First-principles data

formula	space group	case	theory	remark	result
hexagonal Sc-Co-Ga compound Sc2Co3Ga	#194	(10-12) facet	RPBE	on (10−12)	barrier to splitting gaseous N2 in RPBE 0.00 eV
orthorhombic Fe-Pt compound Fe13Pt3	#38	(100) facet	DFT-r2SCAN	-	surface energy 2.39 J/m²
tetragonal Ni-Pd compound NiPd3	#129	(110) facet	DFT-r2SCAN	-	work function 4.99 eV
triclinic Ca16Ti15TeO48	#1	-	r2SCANh	-	net moment 0.00 μB per atom
Cs2SrB3CN2	C2	-	r2SCAN+rVV10	the magnetic order is undecided	net moment 0.07 μB per atom
BaSrCoUO6	P21	-	r2SCAN+U	-	largest atomic moment 2.60 μB; magnetisation 0.00 T; lead of parallel spins over the best other order -1 meV per magnetic atom
tetragonal Pt-Au-Hg compound PtAuHg2	#139	-	DFT-r2SCAN	-	volume 18.4 Å³ per atom
monoclinic Ba4Mn3Th(PO4)8	#12	-	r2SCAN+U	-	bulk modulus 63 GPa